First-principles data

Q: What does RPBE give for cobalt zinc telluride (CoZnTe2) [P-3m1] (uniaxially strained by +1.5% along [11-20])?
A: The volume is 21.3 Å³ per atom.

Task: estimate the SevenNet-l3i5 (machine-learned potential) result for lead titanium tin oxide (Pb2TiSnO6) [I4mm].
Answer: volume 13.5 Å³ per atom

Q: What does GFN1-xTB (tight binding) give for indium gallium oxide (InGa3O6) [Cm]?
A: The volume is 12.5 Å³ per atom.

Q: What does PBEsol give for HfNbN2 [P4/mmm] (+2% uniaxial strain along [100])?
A: The volume is 11.0 Å³ per atom.